DFT results

| formula | case | method | remark | log10 of the prefactor in s⁻¹ (including the zero-point term, 25 °C) | log10 of the rate constant in s⁻¹ (once the molecule is beside the bond, 400 °C) | log10 of the rate per bond in s⁻¹ (in equilibrium with the gas at 1 bar, 400 °C) | log10 of the prefactor in s⁻¹ (including the zero-point term, 400 °C) | log10 of the rate constant in s⁻¹ (once the molecule is beside the bond, 900 °C) | log10 of the rate per bond in s⁻¹ (in equilibrium with the gas at 1 bar, 900 °C) |
|---|---|---|---|---|---|---|---|---|---|
| hydrogenated amorphous silicon carbonitride (SiCN:H) with 39% H (modelled as Si36N22C28H54) | reaction Si-N + H2O → Si-OH + H-N of one molecule with one Si-N bond, at one 1.77 Å bond picked as typical, with the attacked Si bonded to 1 N and 3 C, and the leaving N to 3 Si at angles of 113° and 119° to the bond | transition-state theory on r2SCAN+rVV10 | not checked against measurements; the glass is a bond-switching model; no tunnelling or back reaction | 12.9 | -4.0 | -6.9 | 11.8 | 2.4 | -1.6 |